Formula  Case  Method  Remark  Reaction energy (electronic) [eV]  ΔG_rxn (200 °C, each gas at 1 bar) [eV]  ΔG_rxn (300 °C, each gas at 1 bar) [eV]  ΔG_rxn (400 °C, each gas at 1 bar) [eV]
reaction MoO2Br2(g) + 5/3 BH3(g) → Mo(s) + 2/3 BBr3(g) + BH2OH(g) + H2O(g)  -  RPBE//rev-vdW-DF2  this method missed its lab check, putting depositions too far uphill  -1.66  -1.35  -1.34  -1.32
reaction Sc(N(CH3)2)3(g) + SiH3Cl(g) → ScSi(s) + 3 CH3NCH2(g) + 5/2 H2(g) + HCl(g)  -  RPBE//rev-vdW-DF2  this method missed its lab check, putting depositions too far uphill  3.10  -0.21  -0.80  -1.38
conversion of MoO2Br2(g) and 5/2 SiH4(g) into MoSi2(s), 1/2 SiBr4(g), 3 H2(g) and 2 H2O(g)  -  r2SCAN+rVV10//rev-vdW-DF2  this method missed its lab check, putting depositions too far uphill  -2.95  -3.59  -3.77  -3.95
reaction Co(acac)2(g) + 9/5 SiH4(g) → Co(s) + 9/5 SiH3OC(CH3)(CHC(CH3)(O))(g) + 1/5 CO2(g) + 4/5 CH4(g)  acac: acetylacetonate  RPBE//rev-vdW-DF2  this method missed its lab check, putting depositions too far uphill  -1.48  -1.51  -1.54  -1.58
reaction Ir(CH2CHCHCH2)Cp(g) + 31/10 N2H4(g) → Ir(s) + 31/5 HCN(g) + 3 H2(g) + 14/5 CH4(g)  -  optB88-vdW//rev-vdW-DF2  this method missed its lab check, putting depositions too far uphill  1.96  -4.92  -6.09  -7.26
the reaction Ni(dmap)2(g) + 2 Al(CH3)3(g) + H2(g) → Ni(s) + 2 Al(dmap)(CH3)2(g) + 2 CH4(g)  dmap: 1-dimethylamino-2-propoxide  r2SCAN+rVV10//rev-vdW-DF2  this method missed its lab check, putting depositions too far uphill  -5.61  -5.14  -5.08  -5.02
reaction 2 Ni(EtCp)2(g) + 3 AlI3(g) + 5/2 H2(g) → Ni2Al3(s) + 4 cyclo[C(CHCH3)CHCHCHCH](g) + 9 HI(g)  -  r2SCAN+rVV10//rev-vdW-DF2  this method missed its lab check, putting depositions too far uphill  9.49  4.98  4.21  3.43
reaction 2 Ni(dmap)2(g) + SiHCl3(g) + H2(g) → Ni2Si(s) + 2 Hdmap(g) + 2 CH3N(CH3)CH2C(CH3)O(g) + 3 HCl(g)  Hdmap: 1-dimethylamino-2-propanol, dmap: 1-dimethylamino-2-propoxide  r2SCAN+rVV10//rev-vdW-DF2  this method missed its lab check, putting depositions too far uphill  1.48  -1.73  -2.36  -2.98
the reaction Pt(acac)2(g) + 6 NH3(g) → Pt(s) + 6 HCN(g) + 4 CO(g) + 13 H2(g)  acac: acetylacetonate  RPBE//rev-vdW-DF2  this method missed its lab check, putting depositions too far uphill  16.31  2.57  0.38  -1.84
the reaction 3 WO2Cl2(g) + 4 CO(g) → W(s) + 2 WOCl3(g) + 4 CO2(g)  -  optB88-vdW//rev-vdW-DF2  this method missed its lab check, putting depositions too far uphill  -0.75  0.38  0.56  0.73
reaction Ni(dmap)2(g) + 5 AlH3(N(CH3)3)(g) → NiAl3(s) + 2 AlH2(dmap)(g) + 5 N(CH3)3(g) + 11/2 H2(g)  dmap: 1-dimethylamino-2-propoxide  RPBE//rev-vdW-DF2  this method missed its lab check, putting depositions too far uphill  -5.01  -9.27  -10.09  -10.91
reaction 5 Ta(CH3)3Cl2(g) + 7/2 H2(g) + 6 NH3(g) → Ta5N6(s) + 15 CH4(g) + 10 HCl(g)  -  optB88-vdW//rev-vdW-DF2  this method missed its lab check, putting depositions too far uphill  -12.67  -17.71  -18.63  -19.51
reaction 9 Cu(P(CH3)3)Cp(g) + 15/2 [AlH(CH3)2]2(g) → Cu9Al4(s) + 3 Al(CH3)2Cp(g) + 8 Al(CH3)3(g) + 6 CpH(g) + 9 P(CH3)3(g) + 9/2 H2(g)  -  r2SCAN+rVV10//rev-vdW-DF2  this method missed its lab check, putting depositions too far uphill  -1.29  -11.01  -12.90  -14.76
the reaction W((CH3)3CN)2(N(CH3)2)2(g) + 2 SiCl4(g) + 5 H2(g) → WSi2(s) + 2 CH3C(CH2)CH3(g) + 2 CH3NCH2(g) + 8 HCl(g) + 2 NH3(g)  -  RPBE//rev-vdW-DF2  this method missed its lab check, putting depositions too far uphill  5.96  1.08  0.09  -0.88
reaction 2 AlH3(N(CH3)3)(g) + NiCp(NO)(g) → NiAl(s) + AlCp(g) + 2 N(CH3)3(g) + 1/2 H2(g) + NH3(g) + H2O(g)  -  r2SCAN+rVV10//rev-vdW-DF2  this method missed its lab check, putting depositions too far uphill  -3.92  -5.23  -5.56  -5.89
reaction HfF4(g) + 1/2 Si2Cl6(g) + 7/2 H2(g) → HfSi(s) + 3 HCl(g) + 4 HF(g)  -  optB88-vdW//rev-vdW-DF2  this method missed its lab check, putting depositions too far uphill  7.52  6.41  6.12  5.84
reaction Zr(CH3O)(MeCp)2(CH3)(g) + 2 SiH4(g) → ZrSi2(s) + MeCpH(g) + cyclo[C(CH2)CHCHCHCH](g) + 1/2 C2H4(g) + HCHO(g) + 5 H2(g)  MeCpH: 1-methylcyclopentadiene  RPBE//rev-vdW-DF2  this method missed its lab check, putting depositions too far uphill  3.70  -0.18  -0.88  -1.58
reaction 60/13 ZrAl3(s) + [Al(N(CH3)2)3]2(g) → 32/13 Al4C3(s) + 6 AlN(s) + 60/13 ZrC(s) + 18 H2(g)  -  r2SCAN+rVV10//rev-vdW-DF2  this method missed its lab check, putting depositions too far uphill  -13.19  -26.04  -27.84  -29.70
reaction Cu(hfac)2(g) + 2 [Al(CH3)2Cl]2(g) + 21/2 H2(g) → CuAl(s) + Al(hfac)(CH3)2(g) + 2 Al(CH3)Cl2(g) + CH3CCH(g) + C2H4(g) + 4 CH4(g) + 2 H2O(g) + 6 HF(g)  hfac: hexafluoroacetylacetonate  RPBE//rev-vdW-DF2  this method missed its lab check, putting depositions too far uphill  -7.61  -9.78  -10.50  -11.18
reaction 2 MoBr4(g) + 8/3 (CH3)2NNH2(g) → Mo2N(s) + 8/3 CH3NCH2(g) + 5/6 N2(g) + 8 HBr(g)  -  RPBE//rev-vdW-DF2  this method missed its lab check, putting depositions too far uphill  2.21  -3.35  -4.27  -5.19
reaction Cu(P(CH3)3)Cp(g) + 15/2 N2O(g) → Cu(s) + P(CH3)3(g) + 5 CO(g) + 15/2 N2(g) + 5/2 H2O(g)  -  r2SCAN+rVV10//rev-vdW-DF2  this method missed its lab check, putting depositions too far uphill  -13.45  -19.68  -20.84  -22.01
reaction 4/3 Al(CH3CH(CH2)CH3)3(g) + 1/2 [RhCl(CO)2]2(g) → RhAl(s) + 1/3 AlCl3(g) + 4 CH3C(CH2)CH3(g) + 2 CO(g) + 2 H2(g)  -  RPBE//rev-vdW-DF2  this method missed its lab check, putting depositions too far uphill  0.45  -4.71  -5.64  -6.57
reaction 8/3 Ni2Al3(s) + NiCp(NO)(g) → 1/3 Al2O3(s) + 19/3 NiAl(s) + AlN(s) + 15/4 C(s) + 5/4 CH4(g)  -  RPBE//rev-vdW-DF2  this method missed its lab check, putting depositions too far uphill  -8.76  -8.62  -8.58  -8.54
the reaction TiI4(g) + Si3H8(g) → TiSi2(s) + SiI4(g) + 4 H2(g)  -  RPBE//rev-vdW-DF2  this method missed its lab check, putting depositions too far uphill  0.28  -1.10  -1.36  -1.62